Computed values

Crystal	Space group	System	Functional	Remark	Result
single Al adatom on unpassivated W-terminated WC(0001)	-	-	transition-state theory on r2SCAN+rVV10	this method missed its lab check on barriers	hopping rate per path in the easiest direction at 25 °C 1.3e+11 s⁻¹
bare Rh(111) surface	-	C atom (in C5H7O2; bonded to 3 H and C; one of 2 alike) of the adsorbed product of the step Cu(acac)2 → Cu(acac)* + acac*, surface concentration Γ = 1.01 nm⁻²	r2SCAN on r2SCAN+rVV10 geometries	the product may have lower forms	Bader charge on C in the ground state -0.05 e; QTAIM charge of C in the presence of the core hole, including the hole's charge -1.12 e; increase in the adsorbate's Bader electron population with the core hole (an overestimate of the charge transfer) 0.80; range of initial-state C 1s core-level shifts among like atoms (max − min) 0.13 eV
a regular Si-Si bond with added O near the interface of Si4O5N2 on Si(001)	-	0.1 Å into the amorphous Si4O5N2 from interface 2	r²SCAN	one site in one model; one charge is only metastable; the defect moves or rebonds away from this site; the same calculation in HSE06 missed its lab check	trap energy ET − EV for the +2/0 transition, referenced to the Si valence band -0.64 eV; trap energy ET − EV for the +1/0 transition, referenced to the Si valence band -1.18 eV
orthorhombic Hf0.5Zr0.5O2(100)/amorphous SiO2 stack	-	O vacancy (charge -2; 5.9 Å into the orthorhombic Hf0.5Zr0.5O2 from the interface; nearest its centre are Zr at 1.8 Å, Zr at 2.0 Å and Hf at 2.1 Å) in a stack	PBEsol on HSE06 geometries	atoms' shifts narrowly missed their lab check; one small model of the interface; the alloy is an ordered stand-in	initial-state contribution to the defect-induced O 1s binding-energy shift of an atom 3.2 Å from the defect's center -0.31 eV; initial-state contribution to the defect-induced Hf 4f binding-energy shift of an atom 3.3 Å from the defect's center -0.64 eV; initial-state contribution to the defect-induced O 1s binding-energy shift of an atom 3.4 Å from the defect's center -0.32 eV; initial-state contribution to the defect-induced Zr 3d binding-energy shift of an atom 3.5 Å from the defect's center -0.35 eV
H-saturated Si(100)-2×1 (two H per dimer, one on each Si)	-	band of the bend of SiH bonded to three Si (2 modes per cell) at the reacting site after the step Si-H* + MoO2Cl2 → Si-MoO2Cl* + HCl, A_cell = 1.2 nm²	r2SCAN+rVV10	not checked against measurements; the product may have lower forms	infrared intensity per cell for polarization perpendicular to the surface 0.2 km/mol
V segregant at the Ti-terminated Mo(110)/TiN(111) coincidence interface	-	Γ = 1/0.98 atoms/nm², 14:13 interface supercell, twisted by 0.8°, TiN lattice strained 0.2% and -2.7%	GGA-PBEsol	the same calculation in r2SCAN missed its lab check; an idealized interface, with no sites tried inside the TiN	Rice-Wang change in cleavage work per impurity atom (negative when embrittling), impurity left on the Mo side of the cleaved interface -0.13 eV
H-terminated (111) face of diamond, one H on every top C atom	-	ordered monolayer of the alkene C20H40 (C-H* + R-CH=CH2 → C-CH2CH2R*, R = octadecyl), 4.56 molecules/nm², 1 per cell	rev-vdW-DF2	this kind of calculation missed its lab check	SAM thickness (uncoated surface's top atom to molecules' top atom, H atoms excluded) 20.5 angstrom
amorphous gallium-zinc oxide (1:2 Ga:Zn)	-	Zn atom (bonded to 5 O; 3.90 Å from the defect) at an O vacancy holding one H (charge +1; as H on metal; the missing O was bonded to 1 Ga and 3 Zn; nearest metals Ga at 1.7 Å, Zn at 2.2 Å, Zn at 2.3 Å, Zn at 2.6 Å and Zn at 3.4 Å)	r²SCAN	such values missed their lab check; a learned potential made the glass	⁶⁷Zn NMR quadrupolar coupling parameter C_Q -23.4 MHz; quadrupole asymmetry parameter η 0.34
gaseous Ti(C17H29)(C7H7) (C17H29 has SMILES CC(C)(C)c1cc(C(C)(C)C)[c-](C(C)(C)C)c1, C7H7 has SMILES C1=CC=C[CH-]C=C1)	-	from the crystal with space group P21/c, 4 formula units per primitive cell, hypothetical packing copied from the Zr analogue	r2SCAN on geometries relaxed in each spin	-	S = 1 state energy relative to S = 0 95 kJ/mol
shorted capacitor of tetragonal (P42/nmc) Hf0.5Zr0.5O2 (100) between O-ended IrO2(100) electrodes	-	8 cation planes thick, ordered alloy, clamped to the polar phase's lattice, pseudocubic indices, fourfold axis in the plane along the polar phase's long axis, rutile IrO2 strained to fit the film, abrupt single-domain model	LDA on r2SCAN+rVV10 geometries	the same calculation in HSE06 missed its lab check; an electrode reconstructed	electron barrier height averaged over both interfaces 2.16 eV; hole injection barrier averaged over the top and bottom electrodes 1.92 eV
C2/Ti5Si3(0001) with mixed Si/Ti termination	-	-	r2SCAN+rVV10//rev-vdW-DF2	the same calculation in rev-vdW-DF2 missed its lab check; run without spin, with rev-vdW-DF2's change with spin added; the program warned about an electronic state; an adsorbed atom has sunk below the surface	formation energy referenced to gas-phase CH4 and H2 1.07 eV
bare w-ZnO(10-10)	-	surface Zn atom (bonded to 3 O, and to O of the adsorbate; 0.1 Å above the adsorbate-free surface's top heavy atom) beside reacted acetic acid (split into C2H3O2 (on Zn) and H (on O)), surface concentration Γ = 0.75 nm⁻²	HSE06 ΔSCF on r2SCAN+rVV10 geometries	its calibration, in a metal, may not carry over; other products may be lower	Zn 2p3/2 core-level binding energy (CLBE, from the surface's pre-adsorption vacuum level, aligned to one measured peak) 1026.14 eV
hexagonal BN	-	silicon-for-boron substitution next to a carbon-for-boron substitution, at the measured lattice, charge 0, atom: N with 1 C at 1.33 Å, 1 B at 1.47 Å and 1 Si at 1.82 Å, 1.3 Å from the defect	r2SCAN ΔSCF	such values missed their lab check	EB(N 1s) − EB(N 1s, perfect crystal) 0.65 eV; initial-state component of the nitrogen 1s XPS chemical shift, referenced to the defect-free host 0.93 eV; final-state term of the N 1s CLS (referenced to the defect-free bulk) -0.28 eV
gaseous BH2(vinyl)	-	name: vinylborane	binary-encounter-Bethe (BEB) theory on G0W0 levels//ωB97X-D3(BJ)	not checked against measurements	electron energy at which the ionization cross section peaks 70 eV
alpha-quartz SiO2	P3221	Zr on Si's site next to interstitial O, net spin 0 μB at charge 0 and 1 μB at charge -1	DD-r2SCAN	a lower electronic state was found; such values missed their lab check	luminescence band width at 0 K for capture of a hole by the defect with charge -1 0.76 eV
H interstitial near where Si3N4 meets the (1-100) face of GaN	-	5.8 Å into the GaN from interface 2, bonded to 1 Ga + 1 N at charge +1, bonded to 3 Ga at charge -1, Fermi level at the VBM of GaN, against H2 molecules	HSE	one site in one model; not checked against measurements	formation energy of the +1 charge state -0.61 eV; formation energy of the -1 charge state 4.97 eV